Computed values

| Compound | System | Theory | Remark | Mean Born effective charge of Al along a [e] | Mean Born effective charge of Al along b [e] | Mean Born effective charge of Al along c [e] | Mean Born effective charge of Ti along a [e] | Mean Born effective charge of Ti along b [e] | Mean Born effective charge of Ti along c [e] |
|---|---|---|---|---|---|---|---|---|---|
| rutile TiO2 with 2 Al_Ti and 1 V_O per 8-f.u. cell | (001) film, biaxial strain ε = -1%, minimum-energy configuration among those sampled, Cm space group, ideal rutile coordinates with a ≤ b | PBEsol on r²SCAN+rVV10 geometries | not checked against measurements | 3.45 | 3.45 | 3.49 | 5.29 | 5.29 | 6.38 |